Relaxed structures from a DFT study of Al on Ge's site in free-standing monolayer GeSe (puckered)

They can include metastable forms and reference structures, such as a clean host or a free molecule. Learned potentials proposed many of the starting structures, and made any amorphous part.

A slab (AlGe49Se50, charge +2, net moment 1 μB), relaxed in r2SCAN+rVV10:
100
Lattice="18.8253 0 0 0 23.1651 0 0 0 19" pbc="T T F"
Se 16.931 7.725 7.755
Se 1.736 3.238 7.921
Ge 15.095 4.54 7.922
Ge 7.5 0.047 8.041
Ge 11.374 4.613 8.027
Ge 15.025 9.428 8.019
Ge 15.063 13.847 8.032
Ge 0.022 18.448 8.001
Ge 3.78 18.434 8.015
Ge 7.495 18.437 8
Ge 11.243 18.454 7.981
Ge 15.042 18.459 7.987
Ge 11.274 23.113 7.978
Ge 15.047 23.053 8.004
Ge 18.796 23.054 7.971
Ge 3.702 0.064 8.08
Se 5.658 2.982 8.13
Ge 7.618 4.671 8.077
Ge 3.856 4.83 8.134
Se 13.21 7.606 8.056
Ge 0.167 9.22 8.053
Ge 11.292 9.309 8.107
Ge 3.78 13.824 8.143
Ge 7.494 13.773 8.111
Ge 11.278 13.819 8.086
Ge 0.033 13.86 8.093
Se 1.901 16.706 8.15
Se 13.144 16.738 8.125
Se 16.947 16.737 8.119
Se 13.146 21.339 8.053
Se 16.946 21.319 8.116
Se 9.353 21.43 8.117
Se 13.226 2.842 8.177
Se 9.468 2.902 8.162
Se 9.434 7.553 8.194
Ge 7.532 9.278 8.18
Se 9.408 12.064 8.237
Se 13.184 12.099 8.218
Se 16.963 12.127 8.188
Se 5.642 16.69 8.184
Se 9.369 16.708 8.162
Se 1.904 21.415 8.198
Se 5.567 21.535 8.235
Se 16.97 2.818 8.288
Se 5.672 7.48 8.279
Ge 3.651 9.044 8.256
Se 5.616 12.034 8.289
Se 1.895 12.119 8.274
Se 1.784 7.246 8.535
Ge 18.667 4.561 8.918
Ge 17.346 6.723 9.955
Al 1.712 2.25 10.134
Se 15.268 5.351 10.313
Se 11.246 19.077 10.44
Se 15.004 0.377 10.487
Se 11.299 0.515 10.46
Se 7.522 0.635 10.497
Se 18.818 0.561 10.461
Se 11.443 5.255 10.469
Ge 13.299 7.044 10.511
Se 15.129 9.75 10.51
Se 18.783 9.777 10.508
Se 11.289 14.429 10.535
Se 15.052 14.463 10.488
Se 18.813 14.463 10.548
Se 0.007 19.029 10.477
Se 3.766 19.046 10.483
Se 15.035 19.049 10.459
Se 7.491 19.102 10.458
Ge 13.143 20.79 10.522
Se 3.652 0.885 10.559
Ge 13.198 2.195 10.636
Ge 9.462 2.302 10.624
Ge 5.704 2.462 10.598
Se 3.964 5.123 10.647
Se 7.656 5.19 10.559
Se 7.549 9.786 10.648
Se 11.344 9.783 10.59
Se 3.762 14.433 10.595
Se 7.526 14.396 10.564
Ge 9.396 16.149 10.635
Ge 1.883 16.182 10.628
Ge 13.163 16.184 10.594
Ge 16.928 16.199 10.591
Ge 16.932 20.749 10.584
Ge 9.378 20.829 10.572
Ge 16.827 2.138 10.743
Ge 5.798 6.926 10.749
Ge 9.533 6.946 10.658
Se 3.725 9.735 10.673
Ge 1.853 11.494 10.732
Ge 9.444 11.526 10.715
Ge 13.238 11.504 10.692
Ge 16.958 11.543 10.651
Ge 5.657 16.15 10.661
Ge 1.881 20.763 10.654
Ge 5.614 20.805 10.674
Ge 5.624 11.487 10.76
Ge 1.916 6.525 11.015
Se 0.648 4.135 11.245

A slab (AlGe49Se50, charge +1), relaxed in r2SCAN+rVV10:
100
Lattice="18.8253 0 0 0 23.1651 0 0 0 19" pbc="T T F"
Se 16.94 7.718 7.707
Ge 15.098 4.503 7.939
Ge 15.015 9.41 7.921
Se 1.72 3.22 7.984
Ge 11.368 4.581 8.03
Se 13.218 7.574 8.02
Ge 0.175 9.207 8.008
Ge 11.3 9.282 8.005
Ge 7.611 4.634 8.07
Ge 3.859 4.803 8.14
Ge 7.543 9.266 8.104
Ge 11.275 13.881 8.15
Ge 15.069 13.898 8.102
Ge 18.791 23.043 8.121
Ge 11.277 23.097 8.133
Ge 7.505 0.037 8.187
Ge 3.694 0.065 8.224
Se 13.228 2.821 8.243
Se 9.463 2.878 8.236
Se 5.651 2.953 8.211
Se 5.668 7.482 8.238
Se 9.439 7.534 8.157
Ge 3.641 9.03 8.216
Se 9.41 12.113 8.245
Se 13.181 12.168 8.228
Se 16.969 12.166 8.202
Ge 3.779 13.837 8.193
Ge 7.48 13.793 8.162
Ge 0.04 13.889 8.15
Ge 0.027 18.48 8.205
Ge 3.778 18.472 8.22
Ge 7.485 18.476 8.202
Ge 11.238 18.471 8.173
Ge 15.048 18.485 8.186
Ge 15.036 23.03 8.157
Se 5.605 12.037 8.303
Se 1.895 12.134 8.297
Se 1.905 16.747 8.349
Se 9.351 16.739 8.336
Se 13.148 16.765 8.303
Se 16.953 16.772 8.316
Se 13.138 21.326 8.279
Se 16.944 21.314 8.314
Se 9.356 21.426 8.327
Se 16.963 2.788 8.373
Se 5.638 16.732 8.375
Se 1.901 21.416 8.385
Se 5.561 21.542 8.416
Se 1.772 7.224 8.508
Ge 18.648 4.554 8.961
Ge 17.354 6.731 9.915
Al 1.701 2.283 10.218
Se 15.274 5.37 10.305
Se 15.124 9.746 10.417
Se 7.65 5.222 10.532
Se 11.443 5.27 10.453
Ge 13.301 7.057 10.473
Se 11.349 9.776 10.491
Se 18.778 9.759 10.461
Se 14.996 0.411 10.614
Se 11.301 0.572 10.586
Se 18.816 0.599 10.59
Se 7.521 0.673 10.62
Se 3.958 5.164 10.638
Ge 9.536 6.965 10.618
Se 3.717 9.702 10.636
Se 7.558 9.77 10.575
Ge 16.953 11.52 10.636
Se 7.515 14.346 10.628
Se 11.283 14.409 10.618
Se 15.058 14.43 10.572
Se 18.821 14.421 10.619
Se 11.238 19.06 10.626
Se 3.637 0.93 10.679
Ge 13.204 2.246 10.716
Ge 9.459 2.349 10.711
Ge 5.704 2.498 10.689
Ge 5.798 6.961 10.706
Ge 1.849 11.463 10.732
Ge 9.453 11.505 10.692
Ge 13.237 11.488 10.665
Se 3.764 14.385 10.659
Se 0.011 19.052 10.67
Se 3.766 19.076 10.681
Se 7.481 19.129 10.654
Se 15.04 19.057 10.65
Ge 16.814 2.17 10.841
Ge 5.625 11.45 10.75
Ge 1.889 16.129 10.803
Ge 5.653 16.095 10.825
Ge 9.376 16.106 10.786
Ge 13.169 16.148 10.754
Ge 16.939 16.154 10.767
Ge 1.879 20.786 10.845
Ge 9.386 20.829 10.785
Ge 13.133 20.777 10.754
Ge 16.933 20.764 10.787
Ge 5.607 20.837 10.859
Ge 1.918 6.577 10.986
Se 0.646 4.189 11.293

A slab (AlGe49Se50, charge +1), relaxed in r2SCAN+rVV10:
100
Lattice="18.8253 0 0 0 23.1651 0 0 0 19" pbc="T T F"
Se 1.899 2.963 7.898
Ge 3.881 4.666 8.113
Ge 7.614 4.598 8.208
Ge 11.299 4.591 8.239
Ge 15.023 4.677 8.248
Se 5.705 2.885 8.309
Se 16.981 7.52 8.319
Ge 0.108 9.199 8.327
Ge 7.529 9.314 8.349
Ge 11.264 9.341 8.349
Ge 15.018 23.048 8.306
Ge 11.278 23.064 8.332
Ge 18.759 23.091 8.262
Ge 3.721 0.055 8.395
Se 9.444 2.838 8.401
Se 13.197 2.91 8.448
Se 16.875 2.922 8.37
Ge 18.807 4.615 8.426
Se 5.679 7.535 8.421
Se 9.416 7.589 8.424
Se 13.154 7.596 8.36
Ge 3.719 9.161 8.389
Ge 15.064 9.279 8.359
Ge 0.003 18.468 8.445
Ge 7.502 23.13 8.374
Ge 11.338 13.821 8.501
Ge 15.091 13.817 8.459
Ge 0.004 13.855 8.476
Ge 3.774 13.893 8.463
Ge 7.503 13.874 8.474
Ge 3.753 18.466 8.46
Ge 7.527 18.455 8.477
Ge 11.273 18.462 8.472
Ge 15.053 18.474 8.471
Se 13.146 21.315 8.514
Se 16.93 21.348 8.525
Se 1.87 7.367 8.552
Se 13.236 12.038 8.601
Se 5.63 12.13 8.577
Se 9.417 12.149 8.558
Se 16.961 12.089 8.601
Se 1.905 12.157 8.566
Se 1.878 16.733 8.621
Se 5.642 16.745 8.635
Se 9.403 16.709 8.65
Se 13.168 16.751 8.636
Se 16.945 16.751 8.62
Se 9.371 21.381 8.554
Se 1.873 21.463 8.552
Se 5.564 21.479 8.642
Al 1.688 2.395 10.208
Se 3.901 5.083 10.626
Se 15.021 0.534 10.738
Se 18.796 0.752 10.689
Se 7.588 5.179 10.678
Se 11.291 5.219 10.688
Se 15.062 5.385 10.712
Se 7.494 0.64 10.796
Se 11.293 0.57 10.773
Se 3.586 0.994 10.821
Ge 16.819 2.362 10.831
Ge 5.69 2.485 10.808
Ge 13.083 7.009 10.816
Ge 16.761 7.221 10.761
Se 3.764 9.741 10.846
Se 0.068 9.765 10.796
Se 7.528 9.795 10.831
Ge 9.426 2.317 10.882
Ge 13.172 2.279 10.908
Se 0.484 4.427 10.941
Ge 5.716 6.876 10.855
Ge 9.422 6.933 10.866
Se 15.173 9.57 10.898
Se 11.289 9.803 10.855
Se -0.002 14.41 10.937
Se 3.764 14.429 10.934
Se 7.517 14.4 10.946
Se 15.072 14.416 10.91
Se 0.004 19.109 10.892
Se 3.731 19.106 10.907
Se 7.498 19.115 10.92
Se 11.265 19.097 10.912
Se 15.06 19.103 10.918
Ge 1.934 6.593 10.98
Ge 13.212 11.423 11.022
Ge 17.006 11.429 11.035
Ge 1.926 11.507 11.003
Ge 5.625 11.493 11.021
Ge 9.384 11.545 11.008
Se 11.322 14.371 10.962
Ge 9.391 20.842 11.025
Ge 13.157 20.827 10.997
Ge 16.937 20.83 11.005
Ge 1.863 20.851 11.022
Ge 9.419 16.108 11.102
Ge 13.191 16.138 11.086
Ge 1.876 16.151 11.083
Ge 5.643 16.153 11.095
Ge 16.948 16.151 11.075
Ge 5.611 20.831 11.087

A slab (AlGe49Se50, net moment 1 μB), relaxed in r2SCAN+rVV10:
100
Lattice="18.8253 0 0 0 23.1651 0 0 0 19" pbc="T T F"
Se 1.883 2.915 8.077
Ge 3.808 4.619 8.14
Ge 18.783 4.619 8.136
Ge 7.559 4.598 8.194
Ge 11.297 4.597 8.216
Ge 15.033 4.598 8.19
Ge 3.775 23.146 8.246
Ge 7.535 23.105 8.234
Ge 11.296 23.094 8.237
Ge 15.057 23.104 8.23
Ge 18.817 23.145 8.242
Se 5.676 2.867 8.281
Se 9.427 2.862 8.345
Se 13.165 2.861 8.344
Se 16.914 2.869 8.28
Ge 0.011 9.208 8.276
Ge 3.756 9.207 8.28
Ge 7.519 9.235 8.288
Ge 15.072 9.238 8.285
Ge 11.295 9.253 8.283
Ge 0.002 13.861 8.324
Ge 3.765 13.86 8.325
Ge 7.526 13.857 8.328
Ge 11.296 13.858 8.335
Ge 15.065 13.858 8.327
Ge 0.005 18.492 8.308
Ge 3.762 18.492 8.309
Ge 7.525 18.492 8.317
Ge 11.296 18.486 8.316
Ge 15.067 18.493 8.317
Se 1.883 7.464 8.397
Se 5.644 7.491 8.395
Se 9.413 7.521 8.383
Se 13.178 7.523 8.381
Se 16.947 7.493 8.391
Se 1.883 21.435 8.417
Se 5.639 21.399 8.416
Se 9.411 21.37 8.402
Se 13.181 21.37 8.4
Se 16.954 21.396 8.41
Se 1.883 12.134 8.451
Se 5.644 12.129 8.456
Se 9.41 12.131 8.463
Se 13.181 12.13 8.462
Se 16.947 12.13 8.454
Se 1.883 16.763 8.461
Se 5.642 16.767 8.464
Se 9.408 16.764 8.469
Se 13.184 16.765 8.469
Se 16.949 16.768 8.464
Al 1.88 2.303 10.434
Se 0.028 5.034 10.631
Se 3.738 5.034 10.632
Se 11.296 0.548 10.682
Se 7.529 0.577 10.672
Se 15.064 0.572 10.668
Se 0.024 0.697 10.68
Se 3.743 0.699 10.685
Se 7.536 5.161 10.661
Se 11.296 5.185 10.673
Se 15.055 5.162 10.656
Se 0.007 9.777 10.735
Se 3.759 9.778 10.738
Se 15.07 9.782 10.749
Ge 9.422 2.284 10.805
Ge 13.173 2.281 10.803
Ge 5.68 2.355 10.755
Ge 16.912 2.351 10.752
Ge 1.883 6.78 10.828
Ge 5.609 6.823 10.829
Ge 16.981 6.824 10.825
Ge 9.408 6.903 10.828
Ge 13.185 6.905 10.825
Se 7.522 9.783 10.751
Se 11.295 9.794 10.751
Se 0.003 14.445 10.779
Se 3.764 14.445 10.78
Se 7.525 14.446 10.783
Se 11.296 14.446 10.789
Se 15.067 14.445 10.782
Se 0.011 19.113 10.754
Se 3.757 19.114 10.755
Se 7.519 19.107 10.765
Se 11.295 19.099 10.764
Se 15.073 19.108 10.765
Ge 1.883 11.508 10.896
Ge 5.636 11.508 10.902
Ge 9.405 11.514 10.911
Ge 13.187 11.513 10.91
Ge 16.956 11.508 10.9
Ge 1.883 16.175 10.916
Ge 5.643 16.176 10.918
Ge 9.409 16.173 10.923
Ge 13.183 16.173 10.923
Ge 16.948 16.175 10.918
Ge 5.641 20.841 10.877
Ge 9.411 20.831 10.869
Ge 13.181 20.831 10.866
Ge 16.952 20.841 10.871
Ge 1.884 20.852 10.875

A slab (AlGe49Se50, net moment 1 μB), relaxed in r2SCAN+rVV10:
100
Lattice="18.8253 0 0 0 23.1651 0 0 0 19" pbc="T T F"
Ge 0.247 22.937 7.721
Ge 3.835 22.885 7.681
Se 1.949 21.113 7.831
Se 1.799 3.065 7.918
Ge 7.552 23.089 7.922
Se 5.591 2.907 8.001
Ge 7.525 4.602 8.004
Ge 3.756 4.707 8.012
Ge 3.803 18.399 7.999
Ge 7.576 18.436 8.03
Ge 18.804 18.424 8.022
Se 5.731 21.263 8.014
Ge 11.338 23.149 8.041
Se 9.406 2.861 8.129
Ge 15.081 4.543 8.123
Ge 11.313 4.578 8.077
Ge 18.679 4.694 8.067
Ge 3.757 9.24 8.11
Ge 7.52 9.218 8.122
Ge 11.262 9.223 8.13
Ge 18.8 9.266 8.136
Ge 18.814 13.844 8.128
Ge 3.771 13.85 8.108
Ge 7.551 13.865 8.133
Ge 11.309 13.857 8.149
Ge 11.336 18.509 8.084
Ge 15.105 18.507 8.089
Se 9.452 21.401 8.131
Ge 15.145 0.098 8.17
Se 1.859 7.528 8.229
Se 5.63 7.499 8.246
Se 9.388 7.477 8.247
Se 13.155 7.517 8.237
Ge 15.028 9.268 8.157
Ge 15.043 13.838 8.152
Se 1.881 16.716 8.174
Se 5.695 16.695 8.194
Se 9.475 16.745 8.233
Se 16.92 16.709 8.24
Se 13.268 21.471 8.194
Se 13.186 2.837 8.258
Se 16.911 7.553 8.27
Se 1.881 12.127 8.264
Se 5.664 12.139 8.26
Se 9.427 12.137 8.285
Se 13.164 12.107 8.305
Se 16.928 12.118 8.289
Se 13.223 16.801 8.279
Se 17.091 21.551 8.269
Se 16.973 2.83 8.375
Al 1.424 1.33 9.53
Se 3.615 0.435 10.106
Se 7.423 0.555 10.361
Ge 5.471 2.244 10.407
Se 3.785 19.067 10.435
Ge 1.907 20.799 10.374
Se 11.247 0.531 10.501
Se 3.717 5.117 10.485
Se 7.474 5.083 10.482
Se 11.265 5.144 10.534
Se 18.813 5.195 10.531
Se 0.039 19.067 10.457
Se 7.548 19.09 10.467
Se 11.326 19.155 10.516
Se 15.143 19.198 10.526
Ge 5.662 20.803 10.507
Se 15.067 0.551 10.635
Ge 9.339 2.257 10.576
Se 15.023 5.216 10.558
Se 0 9.817 10.599
Se 3.767 9.814 10.568
Se 7.52 9.804 10.576
Se 11.267 9.78 10.595
Se 15.04 9.806 10.623
Se 15.057 14.446 10.604
Se 0.008 14.454 10.577
Se 3.776 14.462 10.555
Se 7.558 14.466 10.585
Se 11.32 14.48 10.598
Ge 9.418 20.849 10.597
Ge 13.229 20.899 10.645
Ge 13.149 2.238 10.718
Ge 5.609 6.826 10.687
Ge 9.355 6.829 10.685
Ge 1.875 6.898 10.672
Ge 13.131 6.913 10.683
Ge 16.926 6.924 10.721
Ge 1.889 11.544 10.721
Ge 5.649 11.541 10.712
Ge 9.404 11.524 10.735
Ge 16.932 11.535 10.746
Ge 1.893 16.188 10.651
Ge 5.667 16.188 10.665
Ge 9.437 16.206 10.699
Ge 13.203 16.203 10.737
Ge 16.945 16.176 10.703
Ge 17.074 20.884 10.712
Ge 13.145 11.518 10.759
Ge 16.866 2.442 10.898
Se 0.01 1.002 11.319

A slab (AlGe49Se50, net moment 1 μB), relaxed in r2SCAN+rVV10:
100
Lattice="18.8253 0 0 0 23.1651 0 0 0 19" pbc="T T F"
Se 1.927 2.921 7.85
Se 16.869 7.675 7.902
Ge 15.045 4.539 8.03
Ge 3.863 4.555 7.989
Ge 14.996 9.401 8.006
Ge 7.626 4.562 8.063
Ge 11.346 4.551 8.057
Se 13.172 7.596 8.124
Ge 0.116 9.144 8.088
Ge 7.517 9.279 8.125
Ge 11.278 9.306 8.064
Ge 18.785 23.116 8.107
Ge 3.749 0.114 8.236
Se 5.756 2.82 8.193
Se 5.669 7.496 8.239
Se 9.419 7.559 8.194
Ge 3.628 9.025 8.224
Ge 3.753 13.846 8.218
Ge 7.465 13.843 8.202
Ge 0.028 13.87 8.187
Ge 11.268 13.929 8.208
Ge 15.081 13.901 8.165
Ge 0.027 18.508 8.215
Ge 3.765 18.511 8.232
Ge 11.267 18.483 8.231
Ge 15.064 18.498 8.223
Ge 7.542 23.124 8.211
Ge 11.292 23.059 8.168
Ge 15.046 23.06 8.168
Se 9.478 2.825 8.257
Se 13.193 2.801 8.25
Se 1.884 12.128 8.336
Se 5.6 12.081 8.336
Se 9.393 12.173 8.295
Se 13.165 12.211 8.284
Se 16.963 12.151 8.27
Se 13.173 16.766 8.344
Se 16.966 16.789 8.348
Ge 7.492 18.512 8.258
Se 13.169 21.324 8.314
Se 16.946 21.348 8.315
Se 1.905 21.49 8.342
Se 16.945 2.886 8.365
Se 1.898 16.776 8.369
Se 5.628 16.777 8.395
Se 9.362 16.77 8.371
Se 9.401 21.353 8.357
Se 5.601 21.489 8.423
Se 1.789 7.212 8.493
Ge 18.646 4.754 8.818
Al 1.765 2.281 10.119
Ge 17.21 6.654 10.15
Se 15.109 5.309 10.425
Se 3.988 5.051 10.501
Se 7.644 5.186 10.515
Se 11.379 5.243 10.482
Se 18.786 9.732 10.537
Se 11.304 9.833 10.541
Se 15.076 9.787 10.496
Se 11.315 0.532 10.615
Se 15.027 0.468 10.615
Se 0.003 0.644 10.56
Se 7.559 0.587 10.646
Ge 9.492 6.944 10.64
Ge 13.221 7.026 10.577
Se 3.721 9.708 10.644
Se 7.534 9.794 10.595
Se 0.002 14.436 10.649
Se 15.076 14.446 10.631
Se 3.67 0.889 10.701
Ge 13.196 2.245 10.717
Ge 9.465 2.288 10.73
Ge 5.744 2.427 10.682
Ge 5.755 6.874 10.678
Ge 9.41 11.543 10.737
Ge 13.206 11.532 10.721
Ge 16.957 11.498 10.707
Se 3.751 14.42 10.677
Se 7.496 14.409 10.665
Se 11.28 14.452 10.674
Se 0.026 19.115 10.667
Se 3.748 19.126 10.683
Se 7.496 19.113 10.714
Se 11.282 19.05 10.685
Se 15.072 19.076 10.681
Ge 16.855 2.262 10.799
Ge 1.841 11.443 10.77
Ge 5.602 11.46 10.778
Ge 5.626 16.145 10.841
Ge 1.881 16.156 10.819
Ge 9.371 16.154 10.82
Ge 13.185 16.17 10.794
Ge 16.957 16.171 10.797
Ge 9.412 20.807 10.818
Ge 13.167 20.787 10.786
Ge 16.946 20.816 10.781
Ge 1.883 20.869 10.799
Ge 5.627 20.851 10.859
Ge 1.99 6.48 10.95
Se 0.688 4.195 11.15

A slab (AlGe49Se50, charge +1), relaxed in HSE06:
100
Lattice="18.9911 0 0 0 23.0254 0 0 0 19" pbc="T T F"
Se 1.925 2.932 7.905
Ge 3.919 4.646 8.123
Ge 7.684 4.583 8.227
Se 5.76 2.867 8.309
Ge 11.405 4.583 8.271
Ge 15.161 4.682 8.296
Ge 15.159 22.932 8.335
Ge 18.93 22.952 8.267
Ge 3.757 0.063 8.4
Se 9.534 2.824 8.41
Se 17.035 2.926 8.406
Se 5.726 7.502 8.413
Se 17.113 7.496 8.367
Se 9.494 7.554 8.427
Se 13.263 7.567 8.384
Ge 3.749 9.128 8.405
Ge 0.094 9.165 8.369
Ge 7.594 9.283 8.36
Ge 11.357 9.31 8.371
Ge 15.184 9.256 8.401
Ge 11.38 22.946 8.359
Ge 7.571 23.011 8.394
Se 13.323 2.904 8.469
Ge 0.016 4.59 8.46
Se 9.495 12.087 8.542
Ge 0 13.79 8.489
Ge 3.799 13.828 8.472
Ge 7.564 13.816 8.48
Ge 11.426 13.765 8.507
Ge 15.223 13.753 8.472
Ge -0.001 18.368 8.453
Ge 3.786 18.365 8.463
Ge 7.594 18.357 8.483
Ge 11.375 18.373 8.484
Ge 15.184 18.381 8.482
Se 13.27 21.197 8.52
Se 17.078 21.216 8.525
Se 1.894 21.324 8.542
Se 1.882 7.329 8.565
Se 13.341 11.977 8.586
Se 17.106 12.02 8.601
Se 1.914 12.089 8.56
Se 5.675 12.068 8.565
Se 1.893 16.631 8.61
Se 5.692 16.641 8.621
Se 9.488 16.614 8.641
Se 13.282 16.655 8.629
Se 17.091 16.651 8.61
Se 9.458 21.258 8.557
Se 5.618 21.352 8.643
Al 1.716 2.36 10.214
Se 3.952 5.059 10.632
Se 18.976 0.725 10.698
Se 7.65 5.149 10.696
Se 11.378 5.198 10.719
Se 15.168 0.536 10.771
Se 7.562 0.645 10.817
Se 11.397 0.569 10.802
Se 3.621 0.974 10.83
Ge 5.732 2.486 10.808
Se 15.169 5.374 10.759
Ge 5.771 6.861 10.848
Ge 13.18 6.999 10.841
Ge 16.851 7.245 10.811
Se 0.06 9.72 10.833
Se 7.587 9.751 10.842
Ge 9.51 2.322 10.891
Ge 13.294 2.277 10.926
Ge 17.003 2.354 10.86
Ge 9.495 6.914 10.869
Se 15.281 9.555 10.941
Se 3.795 9.698 10.859
Se 11.373 9.764 10.873
Se 3.794 14.346 10.945
Se 15.2 14.335 10.924
Se 0.006 18.987 10.902
Se 3.766 18.985 10.913
Se 7.567 18.995 10.929
Se 11.368 18.987 10.928
Se 15.194 18.986 10.932
Se 0.542 4.376 10.973
Ge 1.98 6.564 10.988
Ge 13.292 11.406 11.013
Ge 17.156 11.399 11.041
Ge 1.94 11.466 11.001
Ge 5.671 11.454 11.01
Ge 9.453 11.509 10.995
Se 7.582 14.319 10.954
Se 11.417 14.289 10.972
Se 18.986 14.33 10.951
Ge 1.88 20.73 11.014
Ge 9.474 20.729 11.026
Ge 13.277 20.718 11
Ge 17.087 20.71 11.004
Ge 9.498 16.028 11.095
Ge 1.891 16.071 11.074
Ge 5.69 16.072 11.082
Ge 13.303 16.058 11.08
Ge 17.093 16.071 11.068
Ge 5.665 20.706 11.087

A slab (AlGe49Se50, net moment 1 μB), relaxed in HSE06:
100
Lattice="18.9911 0 0 0 23.0254 0 0 0 19" pbc="T T F"
Se 1.952 2.869 7.852
Se 17.023 7.62 7.908
Ge 3.89 4.521 7.988
Ge 15.194 4.503 8.045
Ge 15.137 9.353 8.007
Ge 7.693 4.539 8.072
Ge 11.457 4.528 8.07
Se 13.297 7.544 8.111
Ge 0.112 9.088 8.084
Ge 7.586 9.221 8.113
Ge 11.383 9.248 8.058
Ge 15.21 13.824 8.132
Ge 18.959 22.977 8.098
Ge 3.785 0.123 8.23
Se 5.806 2.791 8.183
Se 9.566 2.803 8.247
Se 5.716 7.44 8.219
Se 9.504 7.498 8.177
Ge 3.661 8.974 8.217
Se 9.478 12.083 8.25
Se 13.281 12.125 8.236
Se 17.112 12.079 8.225
Ge 0.031 13.796 8.155
Ge 3.789 13.767 8.183
Ge 7.538 13.762 8.167
Ge 11.368 13.843 8.17
Ge 0.028 18.4 8.181
Ge 3.804 18.402 8.195
Ge 7.564 18.407 8.22
Ge 11.37 18.387 8.201
Ge 15.199 18.395 8.192
Ge 11.396 22.934 8.167
Ge 15.185 22.935 8.175
Ge 7.609 23.001 8.207
Se 13.316 2.77 8.252
Se 1.902 12.05 8.29
Se 5.655 12.002 8.289
Se 1.919 16.666 8.31
Se 5.684 16.666 8.333
Se 9.452 16.666 8.312
Se 13.289 16.663 8.288
Se 17.115 16.679 8.29
Se 9.489 21.226 8.323
Se 13.292 21.195 8.283
Se 17.097 21.211 8.282
Se 1.928 21.35 8.305
Se 17.103 2.841 8.368
Se 5.658 21.357 8.393
Se 1.807 7.16 8.49
Ge 18.829 4.7 8.811
Al 1.785 2.239 10.123
Ge 17.362 6.605 10.157
Se 15.246 5.266 10.438
Se 4.021 5.007 10.497
Se 7.706 5.143 10.524
Se 11.483 5.21 10.494
Se 15.206 9.746 10.491
Se 18.949 9.69 10.525
Se 11.406 9.769 10.532
Se 15.168 0.444 10.63
Se 11.418 0.511 10.619
Se 0.016 0.606 10.561
Se 7.629 0.577 10.647
Ge 9.575 6.91 10.625
Ge 13.347 6.995 10.565
Se 3.757 9.661 10.631
Se 7.601 9.732 10.579
Se 0.005 14.348 10.616
Se 3.789 14.33 10.641
Se 7.569 14.32 10.628
Se 11.38 14.36 10.634
Se 15.207 14.357 10.596
Se 0.03 18.977 10.636
Se 3.788 18.99 10.649
Se 3.701 0.86 10.701
Ge 13.317 2.221 10.717
Ge 9.551 2.276 10.72
Ge 5.788 2.412 10.671
Ge 5.802 6.837 10.658
Ge 1.858 11.398 10.729
Ge 5.658 11.409 10.735
Ge 9.494 11.482 10.696
Ge 13.317 11.485 10.681
Ge 17.106 11.46 10.667
Ge 13.299 16.083 10.738
Ge 17.105 16.083 10.741
Se 11.384 18.926 10.659
Se 15.207 18.944 10.654
Se 7.569 18.978 10.68
Ge 17.099 20.68 10.744
Ge 17.028 2.235 10.803
Ge 1.902 16.07 10.762
Ge 5.681 16.056 10.782
Ge 9.46 16.067 10.761
Ge 1.904 20.731 10.761
Ge 5.686 20.713 10.825
Ge 9.496 20.682 10.78
Ge 13.289 20.663 10.75
Ge 2.015 6.436 10.94
Se 0.705 4.149 11.148

A slab (AlGe49Se50, charge -1), relaxed in r2SCAN+rVV10:
100
Lattice="18.8253 0 0 0 23.1651 0 0 0 19" pbc="T T F"
Se 2.064 2.572 7.844
Ge 3.839 4.384 7.973
Ge 11.328 4.528 8.127
Ge 15.004 4.529 8.148
Ge 7.633 4.556 8.123
Se 16.847 7.671 8.079
Ge 15.003 9.4 8.118
Ge 18.758 0.011 8.186
Se 5.813 2.778 8.242
Ge 0.082 9.142 8.207
Ge 7.5 9.279 8.191
Ge 11.29 9.316 8.162
Ge 3.73 0.246 8.296
Se 9.466 2.811 8.32
Se 13.141 2.761 8.302
Se 5.646 7.506 8.284
Se 9.416 7.577 8.269
Se 13.163 7.608 8.255
Ge 3.605 9.058 8.309
Ge 0.024 13.874 8.282
Ge 3.749 13.874 8.305
Ge 7.464 13.886 8.297
Ge 15.097 13.907 8.273
Ge 11.269 13.96 8.312
Ge 0.029 18.534 8.287
Ge 11.294 18.478 8.339
Ge 15.072 18.502 8.32
Ge 3.754 18.558 8.314
Ge 7.531 22.993 8.264
Ge 11.278 23.025 8.26
Ge 15.037 23.091 8.258
Se 16.919 2.933 8.439
Se 1.888 12.148 8.424
Se 5.603 12.123 8.428
Se 16.97 12.149 8.378
Se 9.384 12.209 8.392
Se 13.164 12.243 8.376
Se 13.198 16.753 8.446
Se 16.978 16.807 8.441
Ge 7.504 18.562 8.382
Se 13.181 21.33 8.408
Se 16.927 21.373 8.387
Se 1.9 21.582 8.366
Se 1.89 16.8 8.45
Se 5.621 16.83 8.467
Se 9.382 16.786 8.461
Se 9.432 21.275 8.459
Se 5.642 21.364 8.49
Se 1.798 7.241 8.554
Ge 18.524 4.928 8.883
Al 1.763 2.276 10.157
Ge 17.149 6.601 10.36
Se 3.989 4.981 10.475
Se 15.036 5.241 10.539
Se 18.807 0.67 10.638
Se 7.639 5.188 10.568
Se 11.345 5.226 10.553
Se 15.056 9.821 10.601
Se 11.292 9.866 10.633
Se 7.555 0.53 10.691
Se 11.294 0.507 10.698
Se 15.02 0.504 10.698
Ge 5.767 2.39 10.739
Ge 5.711 6.825 10.701
Ge 9.483 6.941 10.706
Ge 13.209 6.98 10.704
Se 3.732 9.738 10.73
Se 18.801 9.741 10.657
Se 7.519 9.794 10.66
Se 0.009 14.45 10.74
Se 15.1 14.453 10.738
Se 0.042 19.18 10.723
Se 3.68 0.889 10.782
Ge 9.436 2.245 10.789
Ge 13.163 2.248 10.767
Ge 16.961 11.496 10.818
Ge 9.389 11.552 10.824
Ge 13.202 11.564 10.813
Se 3.751 14.46 10.758
Se 7.488 14.469 10.754
Se 11.287 14.462 10.776
Se 11.324 19.033 10.796
Se 15.091 19.088 10.772
Se 3.725 19.16 10.757
Ge 1.895 20.948 10.821
Ge 16.947 20.857 10.843
Ge 16.849 2.332 10.854
Ge 1.839 11.458 10.86
Ge 5.605 11.477 10.864
Ge 1.877 16.186 10.896
Ge 5.617 16.202 10.908
Ge 9.384 16.192 10.902
Ge 13.199 16.169 10.894
Ge 16.971 16.184 10.889
Se 7.527 19.056 10.851
Ge 5.658 20.841 10.907
Ge 9.432 20.765 10.922
Ge 13.187 20.794 10.876
Ge 2.022 6.428 10.989
Se 0.705 4.197 11.156
